First-principles data

We ran rMS-RPBEl on the Cd-Rh-Ni-Hg compound CdRhNiHg in F-43m, No. 216 and found that its cell volume per atom is 15.9 Å^3/atom. We ran SevenNet-l3i5 (machine-learned potential) on the Ta-Pd compound TaPd5 in Cmmm, No. 65 and found that its cell volume per atom is 15.7 Å^3/atom. When Sc2HfTe4 (scandium hafnium telluride) in Cmmm, No. 65 is calculated with DFT-PBEsol, the cell volume per atom is 26.7 Å^3/atom. We ran AM05 on CaSiTeO6 in P-6c2 (+4.5% uniaxial strain along [0001]) and found that its cell volume per atom is 12.5 Å^3/atom.